Calculated properties

We ran DFT (r2SCAN) on a Zn atom (bonded to 4 O; 3.82 Å from the defect) at an O vacancy (charge +2; the missing O was bonded to 2 In, 1 Ga and 1 Zn; nearest metals Ga at 2.1 Å, In at 2.2 Å, In at 2.7 Å, Zn at 2.9 Å and Ga at 3.1 Å) in low-density a-InGaZnO4 model with ρ = 4.75 g·cm⁻³ (remark: such values missed their lab check; a learned potential made the glass; includes a lasting rearrangement of the glass; the sign means little, as η is near 1) and found that its quadrupole coupling C_Q of ⁶⁷Zn is 29.9 MHz and its field-gradient asymmetry η is 0.95.